compound & symmetry & functional & result \\
\hline
vanadium fluoride (VF5) & Pnma & r2SCAN+rVV10 & mean Bader basin volume (V) 5.9 Å³; mean Bader basin volume (F) 14.8 Å³ \\
Hf4Ru3Ir & I4/mmm & r2SCAN meta-GGA & mean Bader basin volume (Hf) 12.7 Å³; mean Bader basin volume (Ru) 20.6 Å³; mean Bader basin volume (Ir) 23.2 Å³ \\
As2 K6 O23 U5 & P21/c & r2SCAN meta-GGA & mean Bader basin volume (K) 20.3 Å³; mean Bader basin volume (U) 14.4 Å³; mean Bader basin volume (As) 8.3 Å³; mean Bader basin volume (O) 16.8 Å³ \\
Ca4 K2 O16 Si4 U1 & P-1 & r2SCAN meta-GGA & mean Bader basin volume (K) 21.7 Å³; mean Bader basin volume (Ca) 12.3 Å³; mean Bader basin volume (U) 14.5 Å³; mean Bader basin volume (Si) 2.8 Å³; mean Bader basin volume (O) 17.1 Å³ \\
zirconium silicide (ZrSi) & Pnma & r2SCAN meta-GGA & mean Bader basin volume (Zr) 15.1 Å³; mean Bader basin volume (Si) 20.2 Å³ \\
intermetallic FeNi2Pt6 & P42/mnm & r2SCAN meta-GGA & mean Bader basin volume (Fe) 9.2 Å³; mean Bader basin volume (Ni) 10.0 Å³; mean Bader basin volume (Pt) 16.2 Å³ \\
intermetallic Ag9Zn2Sn & P4/mmm & r2SCAN meta-GGA & mean Bader basin volume (Ag) 17.7 Å³; mean Bader basin volume (Zn) 13.9 Å³; mean Bader basin volume (Sn) 20.3 Å³ \\
Y2Cr2Co15 & R-3m & r2SCAN meta-GGA & mean Bader basin volume (Y) 14.0 Å³; mean Bader basin volume (Cr) 10.8 Å³; mean Bader basin volume (Co) 12.8 Å³ \\
Y4Mg5Ni2 & P2/m & r2SCAN meta-GGA & mean Bader basin volume (Y) 19.9 Å³; mean Bader basin volume (Mg) 25.7 Å³; mean Bader basin volume (Ni) 30.6 Å³ \\
Ge1 La6 Sn2 Te3 & C2/m & r2SCAN+rVV10 & mean Bader basin volume (La) 24.9 Å³; mean Bader basin volume (Sn) 44.3 Å³; mean Bader basin volume (Ge) 39.3 Å³; mean Bader basin volume (Te) 44.4 Å³ \\
sodium ytterbium chloride (Na3YbCl6) & R3 & r2SCAN+rVV10 & mean Bader basin volume (Na) 9.2 Å³; mean Bader basin volume (Yb) 13.7 Å³; mean Bader basin volume (Cl) 34.3 Å³ \\
rubidium sodium niobium oxide (RbNa2NbO4) & I-42m & r2SCAN meta-GGA & mean Bader basin volume (Rb) 25.1 Å³; mean Bader basin volume (Na) 9.3 Å³; mean Bader basin volume (Nb) 11.8 Å³; mean Bader basin volume (O) 19.6 Å³ \\
thallium calcium chromium chloride (TlCaCrCl6) & P-31c & r2SCAN+U+rVV10 & mean Bader basin volume (Tl) 32.2 Å³; mean Bader basin volume (Ca) 13.2 Å³; mean Bader basin volume (Cr) 9.2 Å³; mean Bader basin volume (Cl) 32.4 Å³ \\
cobalt gold telluride (CoAuTe4) & P2/m & r2SCAN+rVV10 & mean Bader basin volume (Co) 12.5 Å³; mean Bader basin volume (Au) 23.5 Å³; mean Bader basin volume (Te) 28.9 Å³ \\
LaGa2Sn & P4/mmm & r2SCAN meta-GGA & mean Bader basin volume (La) 22.2 Å³; mean Bader basin volume (Ga) 22.6 Å³; mean Bader basin volume (Sn) 28.0 Å³ \\
intermetallic Zr2VCo2 & Immm & r2SCAN meta-GGA & mean Bader basin volume (Zr) 14.9 Å³; mean Bader basin volume (V) 13.4 Å³; mean Bader basin volume (Co) 17.8 Å³ \\